Computed values

LaScAg (space group P4/nmm) by DFT (r2SCAN) => interband ε2 (0.5 eV) 42, interband ε2 (0.75 eV) 35, interband ε2 (1 eV) 26, interband ε2 (1.25 eV) 21, interband ε2 (1.5 eV) 21, interband ε2 (2 eV) 20
Pd2Au4Bi3 (space group C2/m) by DFT (r2SCAN) => interband ε2 (0.5 eV) 84, interband ε2 (0.75 eV) 50, interband ε2 (1 eV) 38, interband ε2 (1.25 eV) 26, interband ε2 (1.5 eV) 19, interband ε2 (2 eV) 22